Calculated properties

GW (G0W0 from HSE06) gives AgAuS4SiZn [I-4, #82] a calculated bandgap energy of 2.17 eV. hybrid DFT (HSE06) predicts that MoZn12 [Im-3, #204] has a calculated bandgap energy of 0.00 eV. hybrid DFT (HSE06) gives Rb3NiO2 [P42/mnm] (spins ferromagnetic) a calculated bandgap energy of 2.38 eV. HISS gives Co6GaAl5 [Cmmm] (+1% biaxial strain in the (001) plane, other dimensions held) a calculated bandgap energy of 0.00 eV. hybrid DFT (HSE06) predicts that BrClH2O2PbSr [P3m1, #156] ([11-20] axis strained uniaxially by +0.8%) has a calculated bandgap energy of 4.10 eV. DFT (r2SCAN) predicts that a two-dimensional (2D) nanosheet of HfSe8Ti2Zr (uniaxial strain of +1% in the sheet plane, transverse to the shortest primitive vector, no Poisson relaxation) has a calculated bandgap energy of 0.28 eV. DFT (PBEsol) predicts that La2OSn [P4/nmm, #129] has a calculated bandgap energy of 0.00 eV. HSEsol predicts that CuGa2NiPd4 [P4/mmm, #123] has a calculated bandgap energy of 0.00 eV. hybrid DFT (HSE06) predicts that Cu2NiTi [P21/m, #11] (+0.5% (001) biaxial strain) has a calculated bandgap energy of 0.00 eV. DFT (PBEsol) predicts that BiNZr2 [P63/mmc, #194] (with the lattice vectors of Zr2InN) has a calculated bandgap energy of 0.00 eV. hybrid DFT (HSE06) gives Hf4TaSe5Te5 [P3m1] a calculated bandgap energy of 0.00 eV. hybrid DFT (HSE06) gives CdMgS4SnZn [I-4, #82] a calculated bandgap energy of 1.66 eV. DFT (PBEsol) gives CaCoNiGe2 [I-4m2] (-1% biaxial strain in the (001) plane) a calculated bandgap energy of 0.00 eV. GAM gives Ni3Pd3Pt2 [Pmmm, #47] (with the lattice vectors of Fe2Pd3Ni3) a calculated bandgap energy of 0.00 eV. hybrid DFT (HSE06) gives C3LuTi3 [Cc, #9] a calculated bandgap energy of 0.00 eV. optB88-vdW predicts that MnP-type MoAs [Pnma] (+2% biaxial strain in the (001) plane) has a calculated bandgap energy of 0.00 eV. rev-vdW-DF2 predicts that Se3Sn4Ta4Te [I4mm, #107] has a calculated bandgap energy of 0.00 eV. WC predicts that discandium carbide [P-3m1, #164] ((0001)-plane biaxial strain: -2.25%, cell clamped out of plane) has a calculated bandgap energy of 0.00 eV. hybrid DFT (HSE06) gives Cd3Mg3S4Se2 [P3m1, #156] (with the lattice vectors of Mg3Zn3S4Se2) a calculated bandgap energy of 2.66 eV. DD-r2SCANH gives C6H7FO3 [P1] (at 2 GPa) a calculated bandgap energy of 9.18 eV. r2SCAN+SOC predicts that Al3AuGe2In3 [P-62m, #189] (-2.4% (10-10) biaxial strain) has a calculated bandgap energy of 0.00 eV. HSE12 gives CaGdPTe [R3m, #160] a calculated bandgap energy of 1.05 eV. GW (G0W0 from r2SCAN) gives cadmium metaborate [I4/m, #87] (-3.6% [001] uniaxial strain, lateral dimensions fixed) a calculated bandgap energy of 4.87 eV. DFT (r2SCAN) predicts that AsBa2Li3Sb2Sr [Amm2, #38] has a calculated bandgap energy of 1.24 eV.